1. FeSi2 (P4/mmm), (001) surface, 20.4 Å film: r2SCAN avg. NN distance rNN 2.352 angstrom, z_max − z_min of the slab's atomic positions 18.39 angstrom, closest atom–atom distance 2.299 angstrom
2. Co2CaP2 (P4/nmm), (100)-oriented surface, 7.7 Å thick film: PBEsol avg. NN distance rNN 2.318 angstrom, z_max − z_min of the slab's atomic positions 6.128 angstrom, closest atom–atom distance 2.146 angstrom
3. GaTlO2 (Ima2), (010)-oriented surface, 4.0 Å thick film: HSE06 avg. NN distance rNN 1.924 angstrom, z_max − z_min of the slab's atomic positions 2.768 angstrom, closest atom–atom distance 1.725 angstrom
4. ZrGe2O6 (P-31m), (10-10)-oriented surface, 12.7 Å thick film: HSE06 avg. NN distance rNN 1.856 angstrom, z_max − z_min of the slab's atomic positions 11.57 angstrom, closest atom–atom distance 1.753 angstrom
5. BaMgAl2Si (Imm2), (100) surface, 9.0 Å film: r2SCAN avg. NN distance rNN 2.761 angstrom, z_max − z_min of the slab's atomic positions 7.206 angstrom, closest atom–atom distance 2.516 angstrom
6. V4W5 (I4/mmm), (100) surface, 9.2 Å film: r2SCAN avg. NN distance rNN 2.615 angstrom, z_max − z_min of the slab's atomic positions 7.587 angstrom, closest atom–atom distance 2.587 angstrom
7. ScLuY2O6 (P2_1/c), (010)-oriented surface, 8.2 Å thick film: HSE06 avg. NN distance rNN 2.123 angstrom, z_max − z_min of the slab's atomic positions 7.134 angstrom, closest atom–atom distance 1.983 angstrom
8. CuNb2, (001) thin film, thickness ~9 Å, Zr replacing the outermost Nb atoms: PBEsol avg. NN distance rNN 2.720 angstrom, geometric thickness (center to center of the outermost atoms) 7.666 angstrom, substituent–host nearest-neighbor distance in the film 2.919 angstrom
9. Co2Ge (P4/nmm), (001) surface, 17.5 Å film: r2SCAN avg. NN distance rNN 2.402 angstrom, z_max − z_min of the slab's atomic positions 15.27 angstrom, closest atom–atom distance 2.347 angstrom
10. W2SeTe3 (Cm), freestanding sheet, 1L: r2SCAN+rVV10 avg. NN distance rNN 2.627 angstrom, geometric thickness (center to center of the outermost atoms) 3.679 angstrom, lattice parameter along the a axis 3.475 angstrom, b 6.015 angstrom
11. ZnAu4LaMg2 (R-3m), (11-20)-oriented surface, 6.8 Å thick film: r2SCAN avg. NN distance rNN 2.749 angstrom, z_max − z_min of the slab's atomic positions 4.777 angstrom, closest atom–atom distance 2.674 angstrom
12. tungsten dinitride (P6_422), (10-11)-oriented surface, 15.8 Å thick film: r2SCAN avg. NN distance rNN 1.799 angstrom, z_max − z_min of the slab's atomic positions 14.73 angstrom, closest atom–atom distance 1.697 angstrom
13. Al2MnGe, (001) thin film, about 8 Å thick, orientation given in the ordered crystal's axes, with gallium in place of the outermost aluminum: PBEsol avg. NN distance rNN 2.511 angstrom, geometric thickness (center to center of the outermost atoms) 7.122 angstrom, substituent–host nearest-neighbor distance in the film 2.706 angstrom
14. SrBaLi4O4 (C2/m): PBEsol avg. NN distance rNN 2.037 angstrom, conventional unit-cell parameter β 118.1 degrees, mean bond length at the Sr site for 6-fold coordination 2.553 angstrom
15. half-Heusler PdMgSb (F-43m), (110)-oriented surface, 11.1 Å thick film: r2SCAN avg. NN distance rNN 2.655 angstrom, z_max − z_min of the slab's atomic positions 9.037 angstrom, closest atom–atom distance 2.583 angstrom
16. InCuNi2 (I-4m2), (100)-oriented surface, 3.7 Å thick film: r2SCAN avg. NN distance rNN 2.409 angstrom, z_max − z_min of the slab's atomic positions 3.388 angstrom, closest atom–atom distance 2.284 angstrom